crystal & space group & system & theory & remark & result \\
\hline
NaLiTaNbO$_{6}$ & R3 & (1+1) SL & LDA & doubtful: the result may have an error that comes from the set-up or the analysis & effective mass of electrons 1.23 m0 \\
ZrTiSi2 & P21/m & 2 + 2 superlattice & PET-OMat-S (machine-learned potential) & - & cell volume per atom 16.4 Å^3/atom \\
ZnHgHf$_{2}$O$_{6}$ & R$\bar{3}$ & (2+2) SL & PBE & - & theoretical E$_{g}$ 1.84 eV \\
WSeTe & - & sheet, two layers, parallel, Te over a hollow & HSE06@PBE & - & theoretical E$_{g}$ 1.39 eV \\